Simulation summary

With GGA-PBEsol, we obtain for hexagonal Lu₂O₃ a lowest zone-center optical phonon frequency (negative if imaginary) of 100.9 cm^-1.